Calculated properties

Ac3RuIr2Sn3 (P-62m), pair: Ir Ru | PET-MAD, in a cluster expansion on structures that the potential relaxed and DFT didn't (remark: or higher) | temperature of complete disorder from a cluster expansion fitted to a machine-learned potential 4000 K
ThK2Cs3P3 (C2/m), pair: Cs K | PET-MAD, in a cluster expansion on structures that the potential relaxed and DFT didn't (remark: or higher) | temperature of complete disorder from a cluster expansion fitted to a machine-learned potential 4000 K
Ni2Mg2LiSb2 (R3m), pair: Li Mg | PET-OMATPES, in a cluster expansion on structures that the potential relaxed and DFT didn't (remark: or higher) | temperature of complete disorder from a cluster expansion fitted to a machine-learned potential 4000 K
A15 Nb3Pt (Pm-3n), pair: Nb Pt | PET-MAD, in a cluster expansion on structures that the potential relaxed and DFT didn't (remark: or higher) | temperature of complete disorder from a cluster expansion fitted to a machine-learned potential 4000 K
AlGaNa (P4/nmm), pair: Al Ga | PET-MAD, in a cluster expansion on structures that the potential relaxed and DFT didn't (remark: or higher) | temperature of complete disorder from a cluster expansion fitted to a machine-learned potential 4000 K